Simulation summary

Crystal & Symmetry & Case & Theory & S (n-type, 10²⁰ cm⁻³, 300 K, τ ∝ 1/DOS) [μV K⁻¹] & Seebeck coefficient α at 300 K for 10²⁰ cm⁻³ hole doping with relaxation time τ ∝ 1/DOS [μV K⁻¹] \\
\hline
ZnRbAs & #194 & temperature: 300, doping: 20 & scattering in proportion to the density of states in r2SCAN with spin-orbit coupling & 56 & 11 \\
BaAg$_{2}$GeS$_{4}$ & #121 & temperature: 300, doping: 20 & scattering in proportion to the density of states in r2SCAN with spin-orbit coupling & -14 & 46 \\
Bi$_{2}$AgCs$_{4}$Fr & #166 & temperature: 300, doping: 20 & scattering in proportion to the density of states in r2SCAN with spin-orbit coupling & -8 & 154 \\
InNaK$_{2}$As$_{2}$ & #72 & temperature: 300, doping: 20 & scattering in proportion to the density of states in r2SCAN with spin-orbit coupling & 17 & 126 \\
Al$_{3}$NaP$_{2}$Se$_{2}$ & #115 & temperature: 300, doping: 20 & scattering in proportion to the density of states in r2SCAN with spin-orbit coupling & -58 & 365 \\
ZnBa$_{2}$As$_{2}$ & #72 & temperature: 300, doping: 20 & scattering in proportion to the density of states in r2SCAN & -25 & 203 \\
chalcopyrite GaCuTe$_{2}$ & - & temperature: 300, doping: 20 & scattering in proportion to the density of states in r2SCAN with spin-orbit coupling & -10 & 46 \\
kesterite-type ZnCu$_{2}$GeTe$_{4}$ & - & temperature: 300, doping: 20 & scattering in proportion to the density of states in r2SCAN with spin-orbit coupling & -22 & 41 \\